Formula & Symmetry & Theory & Remark & Magnetization M [Bohr magnetons per atom] \\
\hline
Ti3MoN5 & C2/m & r²SCAN & - & 0.00 \\
BaYZrPdAu & Cmcm & r²SCAN & - & 0.00 \\
V3NiSb5 & P-3m1 & r2SCAN+rVV10 & the magnetic order is undecided & 0.21 \\
AuGaZrO4 & P4/nmm & r²SCAN & - & 0.00 \\
Ba3BiSnO4 & P4/nmm & r²SCAN & - & 0.03 \\
SrHf2O5 & Immm & r²SCAN & - & 0.00 \\
LaCu2Si2 & I4/mmm & r²SCAN & - & 0.00 \\
Mn6UO12 & P-1 & r²SCAN & - & 0.42 \\
CuHg3AlO5 & P-3m1 & r2SCAN+rVV10 & the magnetic order is undecided & 0.06 \\
La4YTi4N10 & I4/mmm & HSE06 & - & 0.00 \\
K2SiP2 & Ibam & r²SCAN & - & 0.00 \\
Sr2Ca2Cu2Fe2O9 & P4/mmm & r2SCAN+U & - & 0.00 \\
Li5Fe3O8 & C2/m & r2SCAN+U & - & 0.00 \\
Ag3GaSiO5 & P-4 & r²SCAN & - & 0.00 \\
Ta5Si6 & P4/mbm & r²SCAN & - & 0.00 \\
Th2CuIn & Fm-3m & r²SCAN & - & 0.00 \\